Calculated properties

bare Si(001)-(2×1) surface, biaxial strain −1.5%, reaction SiH4(g) → SiH3* + H* (dissociative adsorption) at the two atoms of one dimer (bare Si and bare Si), 2.29 nm² surface cell by rev-vdW-DF2//r2SCAN+rVV10 (remark: r2SCAN+rVV10 missed its lab check on barriers) → activation barrier relative to the adsorbed state 0.34 eV, transition-state energy relative to the separated reactants -0.03 eV, ΔE‡_rev 1.99 eV